Calculated properties

Compound	Symmetry	Case	Method	Remark	N(E) within ~0.4 eV of EF [states/eV per atom]
cubic NbZrF6	Fm-3m, #225	-	DFT (LDA)	doubtful	0.804
Ti4Nb3Al9	P4/mmm	Zr substituting for Ti (site 3 of 3), 1 in 8	LAK	-	0.546